Computed values

We ran r2SCAN with HSE06 band edges on Bi substituting for Ti (BiTi) in rutile O$_{2}$Ti (remark: this method missed its lab check) and found that its highest stable charge is 1 e and its lowest stable charge is -1 e.
When Ga substituting for Zn (GaZn) in cubic TeZn [F$\bar{4}$3m, No. 216] is calculated with HSE06 hybrid DFT (remark: this method missed its lab check), the highest stable charge is 1 e and the lowest stable charge is -1 e.
When Y substituting for Al (YAl) in monoclinic ordered Ga$_{0.125}$Al$_{0.875}$N [Cm, No. 8] (ordered alloy, Wyckoff position 2a, coordinated by 4 N at an average distance of 1.90 Å) is calculated with DD-RSH-CAM (remark: a further charge may be stable), the highest stable charge is 1 e and the lowest stable charge is 0.00 e.
When a substitutional Br atom (BrTe) in trigonal Te [P3$_{1}$21, No. 152] is calculated with r2SCAN+rVV10 with HSE06 band edges (remark: this method missed its lab check), the highest stable charge is 1 e.